DFT results

We ran r²SCAN on Al<sub>8</sub>NiCuMo<sub>2</sub> in P4/mmm and found that its mean atomic volume is 17 Å^3/atom.

We ran GGA-PBEsol on Zr<sub>2</sub>HfO<sub>6</sub> in P-3m1 and found that its mean atomic volume is 11 Å^3/atom.

We ran RPBE on WO<sub>2</sub> in R3m and found that its theoretical band gap is 1.1 eV.

When Co<sub>3</sub>Rh<sub>2</sub>Ir in Cm (+2.25% shear, axes [010] and [001]) is calculated with GGA-PBEsol, the magnetic moment is 0.9 Bohr magnetons per atom.

When SnVS<sub>4</sub> in Cmmm (under 3 GPa pressure) is calculated with SevenNet-0 (machine-learned potential), the mean atomic volume is 20 Å^3/atom.

When Hf2ZrS6 in R-3 (+2.25% biaxial strain in the (0001) plane) is calculated with PBE+D3(BJ), the directionally averaged hole effective mass (harmonic mean) is 0.692 m_0, the energy difference ΔE with respect to the unstrained lattice is 10.58 meV/atom and the half-trace of the in-plane stress tensor (compression negative) is 3.454 GPa.

We ran HSE on GeC<sub>3</sub>O<sub>8</sub> in C2 and found that its theoretical band gap is 6.5 eV.

When Pb<sub>2</sub>GeSe<sub>3</sub> in P-3m1 is calculated with GGA-PBEsol (remark: without LO-TO splitting), the maximum zone-center phonon frequency (no LO-TO splitting) is 167 1/cm.

When Mn<sub>3</sub>CoLi<sub>2</sub>O<sub>8</sub> in R3m (biaxially strained by +0.5% in the (0001) plane) is calculated with SevenNet-0 (machine-learned potential), the mean atomic volume is 10 Å^3/atom.

When Al<sub>3</sub>ScZn<sub>2</sub>O<sub>8</sub> in Cm is calculated with MACE-MPA-0+D3(BJ) (machine-learned potential), the mean atomic volume is 10 Å^3/atom.

We ran PBE0 on diamond cubic Si and found that its theoretical E<sub>g</sub>^dir is 3.959 eV. Measurements on it find a smallest direct gap of 3.5 eV (298 K, at zone centre).

We ran GW (G0W0@PBE) on ordered Zr<sub>0.5</sub>Hf<sub>0.5</sub>O<sub>2</sub> in I-4m2 (biaxially strained by +3% in the (001) plane) and found that its theoretical E<sub>g</sub>^dir is 5.817 eV.

When SnSi<sub>2</sub>Ge<sub>3</sub> in Cc is calculated with r²SCAN, the theoretical band gap is 0.7 eV.

When NiCo<sub>2</sub>Fe in P-6m2 is calculated with GGA-PBE, the magnetic moment is 1.5 Bohr magnetons per atom.

When CdI2-type HfSe<sub>2</sub> is calculated with PBE+D3(BJ), the VRH shear modulus G is 27.14 GPa, the Hill-averaged Young's modulus is 65.34 GPa, the C<sub>11</sub> is 120.7 GPa, the C<sub>12</sub> is 23.54 GPa and the C<sub>13</sub> is 8.91 GPa.

When ordered AlP<sub>0.5</sub>As<sub>0.5</sub> in Pmn2<sub>1</sub> is calculated with GFN1-xTB (tight binding), the VRH shear modulus G is 33.44 GPa, the Hill-averaged Young's modulus is 86.35 GPa, the ν<sub>VRH</sub> is 0.291, the Vickers hardness (empirical model) is 5.050 GPa, the longitudinal sound velocity v<sub>l</sub> (polycrystalline) is 6.056 km/s and the transverse sound velocity v<sub>t</sub> of the polycrystalline aggregate is 3.288 km/s.